DFT results

KIr2P2 (I4/mmm, #139) was studied in r2SCAN, where its formation energy from the elements equals -0.74 eV/atom.

Within r2SCAN, static, by perturbation theory, Ca7H12Cl2 (P-6) is found to have a largest zero-frequency second-harmonic coefficient d for co-polarized fields of 0.23 pm/V and a powder-averaged static SHG coefficient of 0.16 pm/V.

Li3Be2I7 (C2, #5) was studied in r2SCAN+rVV10, where its theoretical density equals 4.05 g/cc, its formation energy with respect to competing phases equals 45 meV atom⁻¹ and its cohesive energy of the solid equals 2.86 eV/atom.

HfSnO3 (R3m, #160) was studied in HSE06, where its computed minimum direct band gap equals 3.74 eV.

Within r2SCAN, Hf2BeSi (P21/m, #11) is found to have a volume of 16.2 Å³ per atom.

Within r2SCAN+rVV10, La2GeI2 (P-3m1, #164) is found to have a hole effective mass in the heaviest direction of 20.15 m0, a VB1–VB2 splitting at the VBM of 0.00 eV, a smallest vertical gap to the next band up among states near the conduction band edge of 1.63 eV, a minimum splitting between the top two valence bands near the VBM of 0.00 eV and an average in-plane m_h* of 0.86 m0.

Within PBEsol, La4Th (R-3m) is found to have a clean-limit coherence length of 32 nm, an electron–phonon coupling constant times mean square phonon energy of 72 meV², a relative width of the superconducting gap distribution on the Fermi surface of 25 %, a London penetration depth λ_L in the clean limit of 74 nm and an electron-phonon-coupling-weighted log-average phonon energy of 7.0 meV.

Within r2SCAN+rVV10, Ca2SnS4 (Pnma) is found to have a net spin moment of 0.00 Bohr magnetons per atom.

ZnGeTe5 (I-4, #82) was studied in r2SCAN+rVV10, where its volume equals 31.1 Å³ per atom.

K2GaAlTe4 (I-42m) was studied in r2SCAN+rVV10, where its computed VBM–CBM gap equals 1.40 eV.

MgAlGe (P4/nmm, #129) was studied in r2SCAN, where its spectral width of the hyperbolic region equals 0.00 eV, its CIELAB chroma equals 17, its CIELAB lightness equals 73, its a* equals 8, its b* value equals -16 and its smallest principal plasma frequency ħω_p equals 5.01 eV.

Within phonons alone in PBEsol, at 300 K, LaPdAl3 (I4mm, #107) is found to have a 300 K mean free path of conduction electrons of 6.6 nm.

Au2S (Pn-3m, #224) was studied in r2SCAN+rVV10, where its pressure derivative of the average refractive index (dn/dP) equals 14.01 10⁻³ per GPa, its largest stress-optical coefficient equals 85.8 per TPa, its maximum acousto-optic figure of merit M_2 for longitudinal waves equals 26.19 10⁻¹⁵ s³/kg and its maximum Brillouin figure of merit n⁷p²/(ρv) equals 607 10⁻⁹ m² s/kg.

KCuSnSe3 (P2221, #17) was studied in HSE06, where its computed minimum direct band gap equals 1.28 eV, its theoretical density equals 4.68 g/cc and its formation energy with respect to competing phases equals 42 meV atom⁻¹. When KCuSnSe3 (C2/c) is measured, the band gap is 1.04 eV.

BeThN2 (R-3m, #166) was studied in r2SCAN+rVV10, where its theoretical density equals 6.84 g/cc and its cohesive energy of the solid equals 6.47 eV/atom. Experiment gives BeThN2 (hexagonal) a density of 9.464 g/cm³ (X-ray density).

Within an independent-particle absorption spectrum (r2SCAN, shifted to HSE06's gap), RhSeBr (P63mc, #186) (remark: by direct transitions alone, 0.30 eV above the indirect gap) is found to have a photon energy at which the absorption coefficient reaches 1 μm⁻¹ of 2.14 eV.

Within r2SCAN, ScIr2 (I-42d, #122) is found to have a net spin moment of 0.00 Bohr magnetons per atom.

NaTaH4 (R-3m, #166) was studied in r2SCAN, where its theoretical density equals 6.44 g/cc, its formation energy with respect to competing phases equals 54 meV atom⁻¹, its cohesive energy of the solid equals 3.23 eV/atom and its density of states at the Fermi energy equals 0.18 per eV per atom.

Cu7Al16 (Fm-3m) was studied in r2SCAN, where its theoretical density equals 3.91 g/cc, its cohesive energy of the solid equals 3.83 eV/atom and its density of states at the Fermi energy equals 0.271 per eV per atom.

Within r2SCAN, KLiSO4 (P31c, #159) is found to have a theoretical density of 2.40 g/cc, a formation energy with respect to competing phases of -8 meV atom⁻¹ and a cohesive energy of the solid of 4.45 eV/atom. As measured, KLiSO4 (hexagonal, P63) has a density of 2.39 g/cm³.

Cs2BrClF2 (P4/mmm) was studied in r2SCAN, where its theoretical density equals 3.95 g/cc, its formation energy with respect to competing phases equals 5 meV atom⁻¹ and its cohesive energy of the solid equals 2.96 eV/atom.

Y2AlGe2 (P4/mbm) was studied in r2SCAN, where its theoretical density equals 5.51 g/cc, its formation energy with respect to competing phases equals 24 meV atom⁻¹, its cohesive energy of the solid equals 4.72 eV/atom and its density of states at the Fermi energy equals 0.38 per eV per atom.

CsCl-type LuCd was studied in r2SCAN, where its r2SCAN plasma frequency equals 5.11 eV, its 300 K resistivity of 8-nm-wide square nanowires calculated with the r²SCAN functional equals 25.7 μΩ cm, its ρ_ph(77 K) from Ziman's resistivity formula equals 3.24 μΩ cm, its phonon-limited (1/ρ)(dρ/dT) at T = 300 K from r2SCAN equals 0.34 % per K, its electron transport lifetime τ_tr at 300 K (Drude model, r2SCAN) equals 12.0 fs and its resistivity anisotropy ρ_max/ρ_min (r2SCAN) equals 1.

Within r2SCAN+rVV10, InGaS3 (P-3m1) is found to have a VB1–VB2 splitting at the VBM of 0.00 eV, a smallest vertical gap to the next band up among states near the conduction band edge of 0.27 eV, a minimum splitting between the top two valence bands near the VBM of 0.00 eV, an energy of the lowest opposite-spin conduction state above the conduction band minimum of 0.00 eV, an absolute VBM offset between spin channels of 0.00 eV and an avg. intralayer electron eff. mass of 0.20 m0.

Within vdW-DF3-opt2, AlTe (P63/mmc, #194) is found to have a theoretical density of 4.13 g/cc and a formation energy with respect to competing phases of -11 meV atom⁻¹.

Li5Tl2 (R-3m, #166) was studied in r2SCAN, where its computed VBM–CBM gap equals 0.00 eV.

Within r2SCAN, antiperovskite Co3SnN is found to have a net spin moment of 0.72 Bohr magnetons per atom.

ThH2Br2 (P63mc, #186) was studied in optB86b-vdW, where its formation energy from the elements equals -1.20 eV/atom.

Within r2SCAN+D4, CuI (P4/nmm, #129) is found to have a minimum splitting between the top two valence bands near the VBM of 0.00 eV, a smallest principal effective mass of holes of 0.67 m0, a hole effective mass in the heaviest direction of 1.35 m0, a VB1–VB2 splitting at the VBM of 0.00 eV and an average in-plane m_h* of 0.67 m0. Measurements on CuI (F-43m) find a hole mass of 1.4 m_e (from emission band temperature shift, exciton-electron collision emission).

Within Boltzmann equation in PET-MAD, on a structure that the potential relaxed and DFT didn't, BaBr2 (Fm-3m, #225) (temperature: 300) is found to have a mean phonon thermal conductivity κ_ph at 300 K from the Peierls-Boltzmann equation with a learned interatomic potential of 1.90 W m⁻¹ K⁻¹, a largest eigenvalue of the κ_l tensor at 300 K (MLIP + BTE) of 1.90 W m⁻¹ K⁻¹, a κ_L along the lowest-κ direction at 300 K (MLIP, BTE) of 1.90 W m⁻¹ K⁻¹, a κ_ph anisotropy ratio (max/min, 300 K, MLFF + BTE) of 1.00, an orientation-averaged phonon thermal conductivity at 300 K excluding phonon-isotope scattering (BTE with MLIP force constants) of 1.91 W m⁻¹ K⁻¹ and an average phonon broadening relative to mode frequency at 300 K from the BTE with a machine-learning force field of 3.6 %.

Within r2SCAN+rVV10, NaNH2 (Ama2, #40) is found to have a net spin moment of 0.00 Bohr magnetons per atom.

Within HSE06, K2NaAuO2 (Ibam, #72) is found to have a computed VBM–CBM gap of 3.22 eV.